DFT results

compound & case & theory & remark & isotropic ¹³C hyperfine coupling a [MHz] & axial ¹³C hyperfine coupling b (A∥ = a + 2b) [MHz] & net spin on the atom (in its Voronoi cell) [electrons] \\
\hline
4H-carborundum & (P_Si + F_i) complex, 4H polytype, charge +1, spin 1/2, on the quasi-cubic site of Si, about C1 symmetry, nucleus: C with 1 P at 1.77 Å, 2 Si at 1.83 to 1.90 Å and 1 F at 2.02 Å, with the most spin & DD-PBE0 on HSE06 geometries & this charge is never the stable one & 75.5 & 65.2 & 0.659 \\
cubic diamond (carbon) & (Ge_C + S_C) complex, charge -1, spin 1/2, about Cs symmetry, nucleus: C with 4 C at 1.51 to 1.59 Å, 4.17 Å from the atom with the most spin, mean of 2 alike & PBEsol on HSE06 geometries & - & 23.3 & -0.30 & 0.014 \\